Computed values

| Crystal | Case | Functional | Remark | ¹¹⁵In nuclear quadrupole coupling constant (C_Q) [MHz] |
|---|---|---|---|---|
| amorphous InGaZnO4 of low density (5.53 g/cm³) | In atom (bonded to 6 O; 3.55 Å from the defect) at interstitial H (charge +1; as a hydroxyl; nearest metals Zn at 2.3 Å, Zn at 2.4 Å, In at 2.5 Å, Ga at 2.7 Å and Ga at 3.4 Å) | LAK on r²SCAN geometries | such values missed their lab check, which had only other elements; a learned potential made the glass | 160 |